diplatinum silicide (Pt2Si) (Pnma), on the lattice of Ni2Si
functional: DFT-LDA
density of states within about 0.4 eV of the Fermi level: 0.262 states/eV per atom

Al3LiNi12 (P4/mmm)
functional: DFT (PBEsol)
density of states within about 0.4 eV of the Fermi level: 0.973 states/eV per atom
spin polarisation near the Fermi level: -35.14 %
largest spin moment on one atom: 0.526 μB

Ru3TaTi2 (Cmmm), +0.75% shear strain between [001] and [100]
functional: optB88-vdW
remark: doubtful
density of states within about 0.4 eV of the Fermi level: 0.598 states/eV per atom

Ba2Si3Ge (C2)
functional: r2SCAN meta-GGA
density of states within about 0.4 eV of the Fermi level: 0.309 states/eV per atom

Ir3TiO8 (C2/m), +1.2% uniaxial strain along [010]
functional: DFT (PBEsol)
density of states within about 0.4 eV of the Fermi level: 0.413 states/eV per atom
energy relative to the unstrained cell: 1.627 meV/atom
uniaxial stress, positive in tension: 4.204 GPa

Mo2WNbS8 (P3m1), +2.25% biaxial strain in the (0001) plane
functional: PBE+D3(BJ)
remark: doubtful: the average over energy may be far from the value at the Fermi level itself, and can even change the other way
density of states within about 0.4 eV of the Fermi level: 0.193 states/eV per atom

RbOs2S6 (Fd-3m)
functional: DFT (PBE)
density of states within about 0.4 eV of the Fermi level: 0.954 states/eV per atom

ReMo3S5Se3 (P3m1)
functional: GFN1-xTB (tight binding)
remark: doubtful: it relaxed to a cell whose proportions differ from the given one's by over 8%
density of states within about 0.4 eV of the Fermi level: 0.300 states/eV per atom

TiHfSiGe (Pmma)
functional: DFT (PBE)
density of states within about 0.4 eV of the Fermi level: 0.578 states/eV per atom
shear modulus (Hill average): 36.14 GPa
Young's modulus (Hill average): 98.17 GPa
Poisson's ratio (Hill average): 0.358
longitudinal speed of sound in a polycrystal: 4.526 km/s
transverse speed of sound in a polycrystal: 2.126 km/s

WMo3SeTe7 (Pm)
functional: r2SCAN+rVV10
density of states within about 0.4 eV of the Fermi level: 0.264 states/eV per atom

RbOs2O6 (Fd-3m), -0.75% biaxial strain in the (001) plane
functional: DFT (PBEsol)
density of states within about 0.4 eV of the Fermi level: 0.606 states/eV per atom
energy relative to the unstrained cell: 1.445 meV/atom
mean in-plane stress, positive in tension: -1.883 GPa

SbBN2 (P3m1), on the lattice of AlBN2
functional: rev-vdW-DF2
density of states within about 0.4 eV of the Fermi level: 0.130 states/eV per atom